First-principles data

hcp Ru (11-23)[1-100] symmetrical tilt grain boundary containing S, solute coverage of 1.21 nm⁻² by RPBE (remark: the same calculation in r2SCAN missed its lab check) -> segregation energy from its most stable site in bulk Ru (negative if bound) (most stable site) -1.96 eV